Computed values

Formula; Space group; Case; Method; Remark; Result
IrAl3; P63/mmc; Pd substituting for Ir, 12.5% Pd; GGA-PBEsol; -; electronic density of states near the Fermi level (within about 0.4 eV) 0.255 states/eV per atom
LaCo4Si; Cmmm, orthorhombic; -; GGA-PBEsol; -; "unit-cell parameter a 5.046 angstrom; unit-cell parameter b 8.167 angstrom; c-axis length 3.945 angstrom; mass density 8.226 g/cc; ⟨d_NN⟩ 2.453 angstrom; average distance d_avg from Co to the 8 nearest atoms 2.474 angstrom"
Cs2Zn2STe2; C2/m, monoclinic; (1 1 0) face, 12.4 Å thick; r²SCAN+rVV10+SOC; doubtful: it includes the strain energy of another functional's geometry; E_surf 0.3 J/m^2
AgBiSTe; P4/nmm; (100) surface, 4.7 Å film; LDA; -; theoretical band-gap energy 0.5 eV
Rb3Mn2Br7; I4/mmm, tetragonal; -; mTASK; not the ground state; largest atomic spin magnetic moment 4.684 μ_B
NiCuF6; R-3, rhombohedral; (11-20) face, 4.9 Å thick; HSE; -; largest atomic spin magnetic moment 2.179 μ_B
Fe5SiGe2; I4/mmm, tetragonal; -; GGA-PBEsol; -; mixing energy relative to Fe5Si3 and Fe5Ge3 in the Im-3m structure 13.70 meV/atom
ZnReF6; R-3, rhombohedral; -; LDA; -; largest atomic spin magnetic moment 2.302 μ_B